First-principles data

bcc V (110), film thickness 4.2 Å
functional: PBEsol
density of states within about 0.2 eV of the Fermi level: 1.729 states/eV per atom